Calculated properties

Q: What does harmonic transition-state theory on r2SCAN+rVV10//rev-vdW-DF2 give for the elementary step CH3NCH2* → CH2NCH2* + H* at the Al/Co-terminated (110) surface of CoAl (remark: the same calculation in rev-vdW-DF2 missed its lab check on barriers; the slab's lower magnetic state isn't used)?
A: The log10 of the forward rate constant in s⁻¹ at 200 °C is 5.2, the log10 of the forward rate constant in s⁻¹ at 300 °C is 6.6, the log10 of the forward rate constant in s⁻¹ at 400 °C is 7.6, the common logarithm of the rate constant of the back reaction in s⁻¹ per site, at 300 °C and unit coverages is 5.6 and the log10 of the reactive sticking coefficient at 300 °C is 0.0.

Q: What does transition-state theory with Eckart tunneling on PW6B95-D3(BJ)//ωB97X-D3(BJ) give for the gas-phase ligand exchange Hf(CH3O)4 + Si2H6 → HfH(CH3O)3 + CH3OSiH2SiH3 (remark: not checked against measurements)?
A: The log10 of the high-pressure-limit rate constant (cm³ molecule⁻¹ s⁻¹) at 100 °C is -20.1, the log10 of the high-pressure-limit rate constant (cm³ molecule⁻¹ s⁻¹) at 200 °C is -18.0, the log10 of the high-pressure-limit rate constant (cm³ molecule⁻¹ s⁻¹) at 300 °C is -17.1 and the log10 of the high-pressure-limit rate constant (cm³ molecule⁻¹ s⁻¹) at 400 °C is -16.5.

Q: What does transition-state theory on ωB97M-V//r2SCAN+rVV10 give for the reaction O-H* + MoO2Cl2 → O-MoO2Cl* + HCl on OH-covered m-HfO2(-111) (terminal hydroxyls: 2.3 nm⁻², bridging hydroxyls: 2.3 nm⁻²) (1.31 nm² cell, gas at 10 Pa) (remark: not checked against measurements; with estimated vibrations)?
A: The kB T² d ln k_des/dT for the gaseous product at 250 °C is 0.25 eV and the log10 of the first-order rate constant for desorption of the gaseous product in s⁻¹ at 250 °C is 12.6.

Q: What does rev-vdW-DF2 give for the reaction Ti(cyclo[CCHCHCHCH])(Cp)* → Ti(Cp)* + cyclo[CCHCHCHCH]* on Al-terminated Al3Ti(110)?
A: The titanium-carbon distance in the activated complex (bond being broken) is 3.30 Å, the ν‡ (magnitude of the imaginary frequency, fixed slab) is 83 cm^-1, the net Bader charge of the adsorbate at the transition state is -0.94 e and the ZPE difference between transition state and initial state is -0.03 eV.

Task: estimate the HSE06 (partly with r2SCAN force constants) + T-matrix and Boltzmann transport result for silicon-site germanium in 4H-silicon carbide (4H polytype, hexagonal (h) Si site, neutral, 1e20 defects/cm³) (remark: the same calculation in r2SCAN missed its lab check).
Answer: lattice thermal conductivity perpendicular to the c axis at 300 K 247 W/m·K and lattice thermal conductivity along the c axis at 300 K 216 W/m·K

Task: estimate the TASK on r2SCAN geometries result for P6_3mc GaN with a substitutional Cd_Ga concentration of 9.2×10²⁰ cm⁻³ (2.08% of Ga sites) (periodic array of neutral dopants, at the undoped r2SCAN lattice, no spin-orbit coupling) (remark: the same calculation in HSE06 missed its lab check; the mass is rough, as the band is strongly mixed).
Answer: hole optical effective mass 1.94 m₀ and ωp (unscreened) 0.807 eV

Q: What does HSE06//r2SCAN+rVV10 give for fluorinated wurtzite ZnO(0001), with 5.6 bridging F per nm², after replacing 0.9 O per nm² by 2 F each (1.08 nm² cell) (remark: a rebuilt layer, which a real surface needn't reach; the polar slab has an unscreened field)?
A: The valence-band maximum (VBM) of the upper half-slab on the absolute vacuum scale is -7.86 eV and the local LUMO energy in the slab's upper half (vacuum level as zero) is -4.92 eV.

Task: estimate the ωB97M-V//ωB97X-D3(BJ) result for the gas-phase dissociation BMe2(NEt2)⁺ → BMe(NEt2)⁺ + CH3 (remark: not checked against measurements).
Answer: dissociation energy D_0 1.49 eV

Q: What does LAK on r2SCAN geometries give for a Ga atom (bonded to 4 O; 2.66 Å from the defect) at interstitial H (charge -1; as a hydroxyl; nearest metals Zn at 2.7 Å, Ga at 2.7 Å, Zn at 2.7 Å, In at 2.8 Å and In at 3.0 Å) in amorphous multicomponent oxide with In, Ga and Zn cations in a mole ratio of 4:2:3 (remark: such values missed their lab check; a learned potential made the glass; metals trap two of the electrons, and in HSE06 such forms are almost never as stable as charge +1; includes a lasting rearrangement of the glass; the sign means little, as η is near 1)?
A: The C_Q (e²qQ/h) of ⁷¹Ga is 23.2 MHz.

Q: What does rev-vdW-DF2 give for Ti(cyclo[CCHCHCHCHCH]) adsorbed on Si-terminated C49-TiSi2(021) (axes a < c < b)?
A: The net Bader charge of the adsorbate is 0.14 e, the adsorption-induced work function change at a coverage of one adsorbate per 1.36 nm² is -0.66 eV and the highest-frequency harmonic mode of the adsorbate is 3112 cm^-1.

Task: estimate the HSE06 on r2SCAN geometries result for an O atom (bonded to 3 In; 2.58 Å from the defect) at interstitial H (charge -1; as H on metal; nearest metals In at 1.8 Å, In at 1.9 Å, Ga at 3.1 Å, In at 3.2 Å and In at 3.4 Å) in amorphous indium-gallium oxide (3:1 In:Ga) (remark: such values missed their lab check; a learned potential made the glass; usually not the lowest form at this charge; includes a lasting rearrangement of the glass).
Answer: ¹⁷O quadrupolar coupling constant C_Q -4.28 MHz

Task: estimate the PBEsol ΔSCF on r2SCAN+rVV10 geometries result for a Cl atom (bonded to Mo) of intact adsorbed MoCl5 on clean TiN(100) (coverage 0.86 per nm²) (remark: its lab check passed, but had no case like this; may be in another magnetic state; a charge-transfer final state, so the main line may lie higher).
Answer: binding energy Eb of the chlorine 2p3/2 level with respect to the Fermi energy after calibration to one experimental line 197.40 eV

Q: What does TASK on r2SCAN geometries give for Fd-3m diamond doped to a level of 2.8×10²¹/cm³ by replacing 1.56% of its C with B (periodic array of neutral dopants, at the undoped r2SCAN lattice, no spin-orbit coupling) (remark: not checked against measurements)?
A: The hole Fermi energy (Ev − EF) with the acceptors replaced by host atoms and their holes compensated by jellium is 0.597 eV.

Task: estimate the GGA-PBEsol result for lithium- and aluminum-codoped wurtzite ZnO, with 4.17% and 4.17% of cation sites occupied, respectively (stress-free, one quasi-random Zn44Li2Al2O48 cell) (remark: not checked against measurements).
Answer: static k value perpendicular to the c-axis at fixed strain 9.61 and static dielectric constant along c at fixed strain 10.49

Q: What does harmonic transition-state theory on r2SCAN+rVV10//rev-vdW-DF2 give for the reaction NH3* + O* → NH2* + OH* on Si-terminated NbSi2(10-12) (remark: the same calculation in rev-vdW-DF2 missed its lab check on barriers; the surface itself rearranges; the barrier may be too low, as DFT didn't follow the whole path)?
A: The 200 °C forward rate constant per site at unit coverages, log10(k/s⁻¹) is 7.5, the 300 °C forward rate constant per site at unit coverages, log10(k/s⁻¹) is 8.3 and the 400 °C forward rate constant per site at unit coverages, log10(k/s⁻¹) is 8.9.

Task: estimate the B2GP-PLYP-D3(BJ)//ωB97X-D3(BJ) result for the gas-phase ion-pair formation e⁻ + CoCp(PH3) → CoCp⁻ + PH3⁺ + e⁻ (remark: not checked against measurements; a structure keeps a stray imaginary mode).
Answer: thermochemical onset at 0 K 10.62 eV

Q: What does ωB97X-D3(BJ) give for gaseous YH(OMe)2 (name: hydridodimethoxoyttrium)?
A: The ZPE is 2.359 eV.

Q: What does PBEsol ΔSCF on HSE06 geometries give for an Al atom (bonded to 5 O at 1.85 to 1.92 Å; 0.8 Å into the amorphous Al2O3 from the interface) in a stack of amorphous Al2O3 on ZnO(11-20) (remark: atoms' shifts narrowly missed their lab check; one small model of the interface; the frozen core made Al's shifts 12% off in test molecules)?
A: The Al 2p XPS peak shift towards higher binding energy from the average position inside the amorphous Al2O3 is 0.11 eV, the initial-state shift ΔEB of the Al 2p level relative to its mean in the interior of the amorphous Al2O3 is 0.30 eV and the final-state screening component of the Al 2p XPS shift from the mean line in the bulk-like region of the amorphous Al2O3 is -0.19 eV.

Task: estimate the r2SCAN+rVV10//rev-vdW-DF2 result for CH3CHO_ads on ruthenium (0001) (remark: the same calculation in rev-vdW-DF2 missed its lab check).
Answer: ΔE_ads (negative for stable adsorption) -1.44 eV and E_f [CH4(g)/H2O(g)/H2(g) reference] 1.43 eV

Task: estimate the PBEsol ΔSCF on r2SCAN geometries result for the oxygen-vacancy pair (O_S–V_Mo) in 2H-molybdenum disulfide (2H polytype, at the measured lattice, charge -2, atom: S with 1 S at 2.04 Å and 2 Mo at 2.40 to 2.42 Å, 1.7 Å from the defect) (remark: such values missed their lab check, which had only other elements).
Answer: S 2p binding energy shift with respect to the pristine bulk 0.32 eV

Q: What does ωB97M-V//ωB97X-D3(BJ) give for the removal of CO from gaseous IrCl(CO)3 to leave IrCl(CO)2 (remark: not checked against measurements)?
A: The dissociation energy at 0 K is 1.46 eV.

Task: estimate the HSE06 on r2SCAN geometries result for an O atom (neighbours Zn at 1.98 Å (which has 4 O), Zn at 1.99 Å (4 O), Zn at 2.13 Å (4 O), Zn at 2.15 Å (4 O); H at 2.27 Å; 2.27 Å from the defect) at interstitial H (charge 0; as H on metal; nearest metals Zn at 1.7 Å, Zn at 1.8 Å, Zn at 2.4 Å, Zn at 2.7 Å and Zn at 3.4 Å) in amorphous gallium-zinc oxide (1:5 Ga:Zn) (remark: a learned potential made the glass; the structure isn't a minimum in HSE06; this form is never the stable one in HSE06).
Answer: one-third of the trace of the ¹⁷O hyperfine tensor -38.0 MHz, smallest-magnitude principal component of the oxygen-17 hyperfine interaction -15.3 MHz, intermediate-magnitude principal value of the ¹⁷O hyperfine tensor -15.4 MHz and principal ¹⁷O HFCC (largest in magnitude) -83.4 MHz

Q: What does LAK on r2SCAN geometries give for a Zn atom (bonded to 4 O; 2.72 Å from the defect) at interstitial H (charge +1; as a hydroxyl; nearest metals Ga at 2.4 Å, Zn at 2.4 Å, Zn at 2.4 Å, Zn at 2.7 Å and Zn at 2.9 Å) in amorphous gallium-zinc oxide (1:2 Ga:Zn) (remark: such values missed their lab check; a learned potential made the glass; includes a lasting rearrangement of the glass)?
A: The ⁶⁷Zn C_Q is 31.4 MHz.

Task: estimate the PBEsol (partly with r2SCAN force constants) + T-matrix and Boltzmann transport result for aluminum-site zirconium in cubic aluminum arsenide (charge +1, no free-carrier scattering, 1e20 defects/cm³) (remark: the same calculation in r2SCAN missed its lab check on dopants that give free carriers; the defect's scattering is probably a little low).
Answer: phonon thermal conductivity at 300 K with defect-induced force-constant changes but no mass difference 30.2 W/m·K